Simulation summary

LDA gives YNiP [No. 194] an energy of formation of -1.35 eV per atom.
r²SCAN gives LiTl2AlCl6 [No. 225] a volume of 23.3 Å³ per atom.
rVV10 predicts that Mg2Hg2SSe3 [No. 156] has an energy of formation of -0.70 eV per atom.
r²SCAN predicts that Y2VAsO8 [No. 119] has a mean electron mass of 2.19 electron masses.
r²SCAN predicts that cuprite Cu2O (+0.75% uniaxial strain along [111]) has an energy relative to the unstrained cell of 0.042 meV/atom and a uniaxial stress, positive in tension of 0.140 GPa.
vdW-DF-C09 predicts that Pd2Ni [No. 139] has a net moment of 0.48 μB per atom.
PBEsol gives BaAuSi [No. 187] a density of states within about 0.2 eV of the Fermi level of 0.768 states/eV per atom, a mean Fermi velocity of 3.977 10⁵ m/s, a Drude plasma energy (mean over directions) of 4.386 eV, a Drude plasma energy (in the basal plane) of 5.257 eV, a Drude plasma energy (along c) of 1.562 eV and a resistivity times mean free path, ρλ (mean over directions) of 16.07 10⁻¹⁶ Ω m².
r²SCAN gives WC-type HfS [P-6m2] (+1.2% biaxial strain in the (11-20) plane) a density of states within about 0.2 eV of the Fermi level of 0.061 states/eV per atom, an energy relative to the unstrained cell of 4.517 meV/atom and a mean in-plane stress, positive in tension of 3.538 GPa.
r²SCAN predicts that NbRh2Cu [No. 123] has a lowest optical phonon at the zone centre (negative if imaginary) of 136.4 cm⁻¹.
rVV10 gives CuAu2AsS4 [No. 121] (remark: doubtful: it includes the strain energy of another functional's geometry) an energy of formation of -0.04 eV per atom.
PET-OMAD-S (machine-learned potential) gives In5AlAs6 [No. 25] (remark: without LO-TO splitting) a top optical phonon of 331 cm⁻¹.
vdW-DF3-opt2 predicts that Ta2AgF12 [No. 2] has a density of states within about 0.4 eV of the Fermi level of 0.214 states/eV per atom.